{"formula": "low-density amorphous InGaZnO4 (5.53 g/cm³)", "case": "O atom (bonded to 1 In, 1 Ga and 2 Zn; 2.72 Å from the defect) at interstitial H (charge +1; as a hydroxyl; nearest metals In at 2.6 Å, In at 2.7 Å, Zn at 2.8 Å, Zn at 3.0 Å and In at 3.1 Å)", "xc": "LAK on r2SCAN geometries", "remark": "such values missed their lab check; a learned potential made the glass; the sign means little, as η is near 1", "¹⁷O NMR quadrupolar coupling parameter C_Q [MHz]": -1.62}
{"formula": "amorphous In-Ga-Zn oxide (In:Ga:Zn = 4:2:3)", "case": "O atom (bonded to 1 In and 2 Ga; 2.85 Å from the defect) at interstitial H (charge -1; as a hydroxyl; nearest metals Zn at 2.3 Å, Ga at 2.5 Å, Zn at 2.6 Å, In at 2.8 Å and Zn at 2.9 Å)", "xc": "DFT (r2SCAN)", "remark": "such values missed their lab check; a learned potential made the glass; it may ionize in a larger cell; metals trap two of the electrons, and in HSE06 such forms are almost never as stable as charge +1; includes a lasting rearrangement of the glass", "¹⁷O NMR quadrupolar coupling parameter C_Q [MHz]": 6.03, "EFG tensor asymmetry": 0.57}
{"formula": "a-Ga-Zn-O (cation ratio Ga:Zn = 5:1)", "case": "O atom (bonded to 2 Ga and 1 Zn; 2.71 Å from the defect) at interstitial H (charge -1; as H on metal; nearest metals Ga at 1.6 Å, Ga at 2.1 Å, Ga at 3.0 Å, Ga at 3.1 Å and Zn at 3.3 Å)", "xc": "DFT (r2SCAN)", "remark": "such values missed their lab check; a learned potential made the glass; usually not the lowest form at this charge; includes a lasting rearrangement of the glass", "¹⁷O NMR quadrupolar coupling parameter C_Q [MHz]": 4.73, "EFG tensor asymmetry": 0.83}
{"formula": "amorphous In-Ga-Zn-O (In:Ga:Zn = 1:3:2)", "case": "O atom (bonded to 2 In and 1 Ga; 3.17 Å from the defect) at interstitial H (charge +1; as a hydroxyl; nearest metals Zn at 2.5 Å, In at 2.7 Å, Zn at 2.8 Å, Ga at 3.0 Å and Zn at 3.0 Å)", "xc": "HSE06 on r2SCAN geometries", "remark": "such values missed their lab check; a learned potential made the glass", "¹⁷O NMR quadrupolar coupling parameter C_Q [MHz]": 4.33}
{"formula": "Ga2O3 in the amorphous phase", "case": "O atom (bonded to 3 Ga; 3.01 Å from the defect) at interstitial H (charge +1; as a hydroxyl; nearest metals Ga at 2.4 Å, Ga at 2.6 Å, Ga at 2.6 Å, Ga at 3.1 Å and Ga at 3.4 Å)", "xc": "LAK on r2SCAN geometries", "remark": "such values missed their lab check; a learned potential made the glass; includes a lasting rearrangement of the glass", "¹⁷O NMR quadrupolar coupling parameter C_Q [MHz]": 4.70}
{"formula": "amorphous In-Ga-Zn-O (In:Ga:Zn = 3:1:2)", "case": "O atom (bonded to 1 In, 1 Ga and 2 Zn at 1.87 to 2.20 Å) (the lower in coupling of 2 such), undefected host, quenched structure no. 6", "xc": "DFT (r2SCAN)", "remark": "such values missed their lab check; a learned potential made the glass", "¹⁷O NMR quadrupolar coupling parameter C_Q [MHz]": -2.07, "EFG tensor asymmetry": 0.71}
{"formula": "amorphous In-Ga-Zn oxide (In:Ga:Zn = 1:1:2)", "case": "O atom (bonded to 1 In, 1 Ga and 1 Zn; 2.94 Å from the defect) at interstitial H (charge -1; as H on metal; nearest metals Zn at 1.7 Å, In at 1.9 Å, Ga at 2.9 Å, Zn at 3.4 Å and Zn at 3.5 Å)", "xc": "LAK on r2SCAN geometries", "remark": "such values missed their lab check; a learned potential made the glass; usually not the lowest form at this charge", "¹⁷O NMR quadrupolar coupling parameter C_Q [MHz]": 5.00}
{"formula": "a-Ga-Zn-O (cation ratio Ga:Zn = 1:1)", "case": "O atom (bonded to 3 Ga at 1.82 to 1.90 Å), undefected host, quenched structure no. 2", "xc": "r2SCAN with semicore states", "remark": "such values missed their lab check; a learned potential made the glass", "¹⁷O NMR quadrupolar coupling parameter C_Q [MHz]": 5.99}
{"formula": "amorphous In-Ga-Zn-O (In:Ga:Zn = 1:1:4)", "case": "O atom (bonded to 4 Zn; 3.03 Å from the defect) at an O vacancy holding two H (charge +2; as one H on metal and a hydroxyl; the missing O was bonded to 1 In and 3 Zn; nearest metals Zn at 1.9 Å, Zn at 2.0 Å, Zn at 2.4 Å, In at 2.6 Å and Ga at 3.1 Å)", "xc": "DFT (r2SCAN)", "remark": "such values missed their lab check; a learned potential made the glass", "¹⁷O NMR quadrupolar coupling parameter C_Q [MHz]": -1.95, "EFG tensor asymmetry": 0.71}
{"formula": "a-In-Ga-O (cation ratio In:Ga = 3:1)", "case": "O atom (bonded to 3 In; 2.98 Å from the defect) at interstitial H (charge -1; as a hydroxyl; nearest metals In at 2.5 Å, In at 2.5 Å, In at 2.8 Å, In at 3.0 Å and In at 3.1 Å)", "xc": "DFT (r2SCAN)", "remark": "such values missed their lab check; a learned potential made the glass; it may ionize in a larger cell; metals trap two of the electrons, and in HSE06 such forms are almost never as stable as charge +1; includes a lasting rearrangement of the glass", "¹⁷O NMR quadrupolar coupling parameter C_Q [MHz]": 4.69, "EFG tensor asymmetry": 0.43}
{"formula": "a-In-Ga-O (cation ratio In:Ga = 1:5)", "case": "O atom (bonded to 2 Ga; to 3 Ga without the defect; 2.01 Å from the defect) at an O vacancy (charge +2; the missing O was bonded to 4 Ga; nearest metals Ga at 2.2 Å, Ga at 2.2 Å, Ga at 2.5 Å, Ga at 2.7 Å and Ga at 3.5 Å)", "xc": "HSE06 on r2SCAN geometries", "remark": "such values missed their lab check; a learned potential made the glass", "¹⁷O NMR quadrupolar coupling parameter C_Q [MHz]": 5.75}
{"formula": "amorphous In-Ga-Zn-O (In:Ga:Zn = 1:4:1)", "case": "O atom (bonded to 3 Ga; to 1 In and 3 Ga without the defect; 2.81 Å from the defect) at an O vacancy holding one H (charge -1; as H on metal; the missing O was bonded to 1 In and 2 Ga; nearest metals Ga at 1.7 Å, In at 1.8 Å, Ga at 2.3 Å, Ga at 3.2 Å and Ga at 3.3 Å)", "xc": "DFT (r2SCAN)", "remark": "such values missed their lab check; a learned potential made the glass; metals trap two of the electrons, and in HSE06 such forms are almost never as stable as charge +1; the sign means little, as η is near 1", "¹⁷O NMR quadrupolar coupling parameter C_Q [MHz]": -2.93, "EFG tensor asymmetry": 0.97}
{"formula": "amorphous In-Ga-Zn-O (In:Ga:Zn = 1:3:6)", "case": "O atom (bonded to 1 Ga and 3 Zn; 2.99 Å from the defect) at an O vacancy holding one H (charge +1; as H on metal; the missing O was bonded to 2 Ga and 2 Zn; nearest metals Ga at 1.8 Å, Ga at 2.3 Å, Zn at 2.3 Å, Zn at 2.5 Å and Zn at 3.2 Å)", "xc": "DFT (r2SCAN)", "remark": "such values missed their lab check; a learned potential made the glass", "¹⁷O NMR quadrupolar coupling parameter C_Q [MHz]": -2.44, "EFG tensor asymmetry": 0.82}
{"formula": "amorphous In-Ga-Zn oxide (In:Ga:Zn = 1:2:1)", "case": "O atom (bonded to 1 In, 1 Ga and 2 Zn; 2.56 Å from the defect) at an O vacancy (charge +2; the missing O was bonded to 1 In, 2 Ga and 1 Zn; nearest metals Ga at 2.4 Å, Zn at 2.5 Å, In at 2.5 Å, Ga at 2.8 Å and Ga at 3.6 Å)", "xc": "HSE06 on r2SCAN geometries", "remark": "such values missed their lab check; a learned potential made the glass", "¹⁷O NMR quadrupolar coupling parameter C_Q [MHz]": 2.67}
{"formula": "amorphous In-Zn oxide (In:Zn = 2:1)", "case": "O atom (bonded to 4 In; 2.88 Å from the defect) at an O vacancy (charge 0; the missing O was bonded to 3 In; nearest metals In at 1.7 Å, In at 1.8 Å, In at 2.8 Å, In at 3.3 Å and In at 3.7 Å)", "xc": "DFT (r2SCAN)", "remark": "such values missed their lab check; a learned potential made the glass", "¹⁷O NMR quadrupolar coupling parameter C_Q [MHz]": -1.10, "EFG tensor asymmetry": 0.75}
{"formula": "amorphous In-Ga-Zn oxide (In:Ga:Zn = 2:2:1)", "case": "O atom (bonded to 1 Ga and 2 Zn; to 2 Ga and 2 Zn without the defect; 3.03 Å from the defect) at interstitial H (charge -1; as H on metal; nearest metals Ga at 1.6 Å, Ga at 2.4 Å, Zn at 2.5 Å, Zn at 3.0 Å and In at 3.5 Å)", "xc": "LAK on r2SCAN geometries", "remark": "such values missed their lab check; a learned potential made the glass; usually not the lowest form at this charge; includes a lasting rearrangement of the glass", "¹⁷O NMR quadrupolar coupling parameter C_Q [MHz]": 3.58}